Computed values

Crystal & System & Functional & Shortest bond from adsorbate N to surface Rh [Å] & N-H bond length within the adsorbate [Å] & N-N bond length within the adsorbate [Å] \\
\hline
NH2NH adsorbed on Rh(111) precovered with 3.0 CH2CHCH2 per nm² & 1.01 nm² cell & rev-vdW-DF2 & 2.08 & 1.03 & 1.45 \\